| formula | symmetry | case | theory | remark | result |
|---|---|---|---|---|---|
| a-SiO2 with 4.1 surface OH sites per nm² | - | etch step (*O)SiF3 + HCOOH(g) → *OH + SiF3(OCHO)(g) (HCOOH breaking the last Si-O back bond; once the site has reacted with 2 HF), Si site, reactant r(Si-F) = 1.56, 1.57, 1.57 Å and r(Si-O) = 1.60 Å, rupture of the 1.60 Å bond, A_cell = 1.45 nm² | r2SCAN+rVV10 | one patch of a glass that a learned potential made; one site of one small amorphous model; the saddle covers only a later part of the step; the surface is metastable, as it has a lower form; so low a frequency is only rough | lower bound on the imaginary frequency of the transition state 45 cm^-1 |
| clean (110) surface of RuAl | - | Ru atom (in O3Ru; bonded to 3 O, and to 2 Ru of the surface) of reacted RuO4 (split into O2Ru (on Al and Ru) and 2 × O (on Al and Ru)), areal coverage of 1.00 per square nanometer | PBEsol ΔSCF on r2SCAN+rVV10 geometries | its lab check passed, but had no case like this; other products may be lower; less sure for a transition metal in a compound | Ru 3d5/2 binding energy shift relative to the substrate peak 2.09 eV |
| gas-phase dissociation Co(CO)(NO)(NCMe) → Co(CO)(NO) + MeCN | - | NCMe: acetonitrile | PBE0-D3(BJ)//ωB97X-D3(BJ) | not checked against measurements | bond dissociation energy at 0 K 1.15 eV |
| H interstitial in low-density amorphous InGaZnO4 (5.24 g/cm³) | - | S1 (168-atom structural model) | DFT (r2SCAN) | a learned potential made the glass; not checked against measurements; the RPA puts such levels lower in energy | (+1/-1) transition level below the conduction band minimum (most stable site for each charge state, hydride only for charge -1) -0.63 eV; trap depth below E_C of the (+1/-1) level, with the energetically preferred site taken for each charge -0.33 eV |
| m-HfO2 | - | substitutional P impurity at the O site, charge 0, spin 1/2, on the O site with 3 Hf at a mean 2.08 Å, about C1 symmetry, nucleus: P with 4 Hf at 2.42 to 2.78 Å and 3 O at 2.59 to 2.76 Å, part of the defect and with the most spin | hybrid DFT (HSE06) | this charge is never the stable one | spin-up minus spin-down electron count in the atom's Voronoi cell 0.622 electrons; PAW-sphere s spin population of the atom 0.013 electrons; PAW-sphere p spin population of the atom 0.364 electrons; d-orbital spin population in the atom's PAW sphere 0.005 electrons |
| MeSH adsorbed on amorphous Al2O3 with 7.2 OH per nm² | - | coverage 0.90 × 10¹⁴ cm⁻², molecular state | r2SCAN+rVV10 | one small patch, and a learned potential made the glass; the surface is metastable, as it has a lower form | shortest adsorbate–surface S–Al distance 2.56 Å; largest change in S-C bond length on adsorption 0.005 Å; largest change in C-H bond length on adsorption 0.002 Å; largest change in S-H bond length on adsorption 0.002 Å |
| reaction C5H6* → C5H5* + H* on the Ru(10-15) surface | - | - | r2SCAN+rVV10//rev-vdW-DF2 | not checked against measurements | ΔE of reaction with adsorbates at infinite separation -0.57 eV |
| Si(001)-2×1 with all other surface sites capped by H | - | band of the rock of SiH3 bonded to Ge (2 modes per cell) at the reacting site after the step SiH3Cl(g) → SiH3* + Cl* (at neighbouring atoms of two dimers in one row (bare Ge and bare Ge)), computational cell 2.4 nm² in area | DFT (PBEsol) | not checked against measurements; the product may have lower forms | infrared intensity per cell for polarization perpendicular to the surface 0.8 km/mol |
| gas-phase electron-impact dissociative ionization e + SiH2(PH3) → SiH(PH3)⁺ + H + 2e | - | - | B2GP-PLYP-D3(BJ)//ωB97X-D3(BJ) | not checked against measurements | thermochemical reaction threshold ΔE(0 K) 9.95 eV |
| monoclinic P21/c ZrO2 with 6.25% cation-site Al doping and 1.56% of O sites vacant for charge compensation | - | epitaxially strained to the (001) plane of the polar phase at +3% biaxial strain, in its own lowest-energy orientation, single Zr30Al2O63 SQS | r2SCAN+rVV10 | - | volume/cation 35.39 Å^3; σ_∥ (mean in-plane stress, tensile positive) 4.0 GPa |
| amorphous InGaZnO_x (In/Ga/Zn molar ratio 2/3/1) | - | Ga atom (bonded to 5 O; 3.30 Å from the defect) at interstitial H (charge -1; as a hydroxyl; nearest metals Zn at 2.5 Å, Ga at 2.6 Å, In at 2.8 Å, In at 2.9 Å and In at 3.0 Å) | DFT (r2SCAN) | not checked against measurements; a learned potential made the glass; metals trap two of the electrons, and in HSE06 such forms are almost never as stable as charge +1; includes a lasting rearrangement of the glass; without the cell's charged background, about 0.2 eV higher per unit of positive charge; with the core hole its sign may differ | initial-state Ga 1s core-level shift (CLS) from the mean Ga binding energy in the defect-free film 0.28 eV; initial-state ΔBE(Ga 1s) vs. the same atom without the defect 0.04 eV |
| (0001) surface of β-Si3N4 bearing 6.0 NH2 and 6.0 NH per square nanometer | - | band of the rock of CH3 bonded to Si (the 3rd highest in wavenumber of 3 such; 2 modes per cell) at the reacting site after the step N-H* + SiMe3Cl → N-SiMe2Cl* + CH4, computational cell 1.5 nm² in area | r2SCAN+rVV10 | such values missed their lab check in r2SCAN+rVV10; the product may have lower forms | position of the band's lowest-lying mode in the harmonic approximation 691 cm^-1; harmonic frequency ω of the band's highest-frequency mode 720 cm^-1; harmonic frequency (E ⊥ surface) 719 cm^-1; harmonic IR band position for light polarized parallel to the surface 700 cm^-1 |
| AlEt3 adsorbed on bare Mo(110) | - | coverage 0.89 × 10¹⁴ cm⁻², molecular state | rev-vdW-DF2 | the same calculation in r2SCAN+rVV10 missed its lab check; counts from the monomer, though the vapour can be largely dimers; at best metastable, as a reacted form is lower in r2SCAN+rVV10 | adsorption energy, defined as E(adsorbate/surface) − E(surface) − E(free adsorbate) -2.27 eV |
| amorphous In-Ga-O with In:Ga = 1:2 | - | Ga atom (bonded to 4 O and 1 H; to 5 O without the defect; 1.85 Å from the defect) at an O vacancy holding two H (charge +2; as one H on metal and a hydroxyl; the missing O was bonded to 4 Ga; nearest metals Ga at 1.8 Å, Ga at 2.0 Å, Ga at 2.2 Å, Ga at 2.2 Å and Ga at 3.3 Å) | LAK on r2SCAN geometries | such values missed their lab check; a learned potential made the glass | ⁷¹Ga quadrupolar coupling constant C_Q -16.6 MHz |
| isolated neutral Ar–Ba diatomic system | - | collision: head-on, energy: CM frame, electronic state: lowest found | scalar-relativistic r2SCAN | not checked against measurements | r_min at 1 eV 2.549 Å; r_min at 3 eV 2.232 Å; r_min at 10 eV 1.874 Å; r_min at 30 eV 1.537 Å; r_min at 100 eV 1.176 Å; r_min at 300 eV 0.871 Å |
| adsorbed CH2CH on Cu(111) | - | - | rev-vdW-DF2 | this method missed its lab check | formation energy w.r.t. CH4(g) + H2(g) 2.80 eV |
| loss of H⁻ from AsH2(SiH3) on gas-phase electron attachment to leave neutral AsH(SiH3) | - | - | r2SCAN-D4//ωB97X-D3(BJ) | not checked against measurements | thermochemical reaction threshold ΔE(0 K) 2.35 eV |
| bare anatase TiO2(101) | - | etch step SOCl2(g) → Cl (on 1 Ti) + SOCl (on 1 O and 1 Ti) (SOCl2 breaking its S-Cl bond), 1.16 nm² cell | RPBE//r2SCAN+rVV10 | not checked against measurements | ΔE‡ relative to the adsorbed reactants 0.87 eV; barrier height relative to the separated reactants 0.95 eV; reverse activation energy 1.01 eV; largest energy rise from any state to a later one on the reaction profile (overall barrier) 0.95 eV |
| Au2 cluster on defective freestanding 1L-MoS2, with 1 of every 16 top-face S atoms missing | - | lowest-energy geometry found, no chemical reaction with the support | rev-vdW-DF2 | the same calculation in r2SCAN+rVV10 missed its lab check | ΔE per atom relative to bulk metal 0.73 eV; E_b/n relative to isolated gas-phase atoms (positive = bound) 2.64 eV |
| isolated neutral P–I diatomic system | - | lowest state found, referenced to the free atoms | scalar-relativistic Hartree-Fock | not checked against measurements | pair potential V(r) at r = 2 Å 0.853 eV; pair potential V(r) at r = 2.2 Å -0.674 eV |
| gas-phase electron-impact dissociative ionization e + RhH(OAc)2 → Rh(OAc)2⁺ + H + 2e | - | - | B2GP-PLYP-D3(BJ)//ωB97X-D3(BJ) | not checked against measurements; a ground state's spin is unsure | thermochemical reaction threshold ΔE(0 K) 11.09 eV |
| amorphous InGaZnO_x (In/Ga/Zn molar ratio 2/1/1) | - | In atom (bonded to 5 O; 3.95 Å from the defect) at an O vacancy holding two H (charge 0; as two H on metals; the missing O was bonded to 2 Ga and 1 Zn; nearest metals Ga at 1.9 Å, Zn at 1.9 Å, Ga at 2.2 Å, Ga at 2.8 Å and In at 3.6 Å) | DFT (r2SCAN) | not checked against measurements; a learned potential made the glass; includes a lasting rearrangement of the glass; with the core hole its sign may differ | initial-state In 1s core-level shift (CLS) from the mean In binding energy in the defect-free film 0.02 eV; initial-state ΔBE(In 1s) vs. the same atom without the defect 0.25 eV |
| polar o-Hf0.5Zr0.5O2 co-doped with cation-site La (6.25%) and anion-site F (3.12%) | - | stress-free, one Hf15Zr15La2O62F2 SQS, monodomain, 1 = long axis, 3 = polarization direction with fluorite as the nonpolar reference | DFT (LDA) | not checked against measurements | piezoelectric modulus e33 -1.62 C/m²; piezoelectric modulus e31 -1.24 C/m²; piezoelectric modulus e32 -1.34 C/m²; piezoelectric modulus e15 -0.15 C/m²; piezoelectric modulus e24 0.79 C/m² |
| a free-standing (110) film of 8 cation layers cut from tetragonal (P42/nmc) Hf0.5Zr0.5O2 | - | indexed on a 3.6 × 3.6 × 5.2 Å cell, Hf and Zr in alternate planes, with 2 × (O replaced by 2 F) on each face per 26 Å² cell | HSE06 on r2SCAN+rVV10 geometries | not checked against measurements; it may have no barrier to the lower form; only metastable | surface energy γ (mean of both faces, relative to the crystal and free HF and H2O at 0 K) -1.42 J/m²; energy above the monoclinic bulk (space group P21/c), with HF and H2O referenced to the free molecules at 0 K -164.8 meV per cation; substitution energy per O replaced with 2 F, relative to the clean slab, with HF as reactant and H2O as by-product (negative if exothermic) -2.489 eV; absolute vacuum-level difference between the two surfaces 0.08 eV; ionization energy shift with respect to the bare film (referenced to the bulk band edge, average of both faces) 0.31 eV |
| the gas-phase dissociative ionization e⁻ + ZrCp(NH2)2 → Zr(NH2)2 + Cp⁺ + 2 e⁻ | - | - | ωB97M-V//ωB97X-D3(BJ) | not checked against measurements; a ground state's spin is unsure; spin-contaminated | thermochemical reaction threshold ΔE(0 K) 12.92 eV |
| bare (111)-oriented rhodium surface | - | surface Rh atom (bonded to H and 9 Rh, and to Si of the adsorbate; 0.1 Å above the adsorbate-free surface's top heavy atom) beside reacted SiH2I2 (split into SiH (on Rh), H (on Rh) and 2 × I (on Rh)), areal coverage of 1.01 per square nanometer | PBEsol ΔSCF on r2SCAN+rVV10 geometries | its lab check passed, but had no case like this; other products may be lower | Fermi-referenced Rh 3d5/2 XPS binding energy calibrated to a single measured peak 307.01 eV; Rh 3d5/2 binding energy shift relative to the substrate peak -0.21 eV |
| CH3OH adsorbed on CoSi2(110) exposing both Co and Si atoms | - | - | rev-vdW-DF2 | - | ΔZPE of adsorption 0.06 eV; adsorbate net charge from Bader charge analysis 0.03 e; ΔΦ upon adsorption (1 adsorbate per 1.21 nm²) -0.69 eV; largest harmonic frequency of the adsorbed species 3598 cm^-1 |
| the gas-phase reaction SiH3(NH2) → SiH2(NH2) + H | - | - | r2SCAN-D4//PBE0-D3(BJ) | - | reaction enthalpy for bond cleavage at 298 K 358.5 kJ/mol |
| AlSb | F-43m | As on Al's site, with the pure elements as reservoirs | rev-vdW-DF2 with HSE06 band edges | not checked against measurements | formation energy (E_F = E_g/2) 1.53 eV; stable charge state q at midgap E_F 0.00 e |
| the aqueous cleavage of the Si-O bond of Si(OSiH3)2(NH2)-OSiH3 (a cluster model of silicon oxynitride) by HF with H3O⁺ | - | 3 further explicit waters, etchant at 1 mol/L, its parts already together, associative path | PBE0-D3(BJ)/SMD//B3LYP-D4 | this method missed its lab check | relative Gibbs energy of the pre-reactive complex (25 °C, separated reactants as zero) -8.2 kJ/mol; first transition-state Gibbs energy referenced to infinitely separated reactants (silicon–fluorine bond formation and 2 hydrogen transfers, 25 °C) 7.9 kJ/mol; relative free energy ΔG of the adduct IM1 at 25 °C (separated reactants taken as zero) -36.1 kJ/mol; relative free energy of TS2 at 25 °C (Si-O bond formation, separated reactants taken as zero) 6.9 kJ/mol; Gibbs free energy of the second intermediate (adduct) relative to the separated reactants at 25 °C -4.7 kJ/mol; Gibbs free energy change for forming the third intermediate (adduct) from the isolated reactants at 25 °C -11.0 kJ/mol |
| Ti on the Si site at the (101) twin boundary in C54 TiSi2 | - | one antisite atom per 0.80 nm², with a the shortest axis and c the longest | RPBE | not checked against measurements | segregation energy at the most stable site, relative to a substitutional site in bulk TiSi2 (negative = favorable segregation) -0.60 eV |
| reaction CNH* → NH* + C* on N-terminated ε-TaN(10-11) | - | - | RPBE//rev-vdW-DF2 | not checked against measurements | ΔE of reaction with adsorbates at infinite separation -0.64 eV |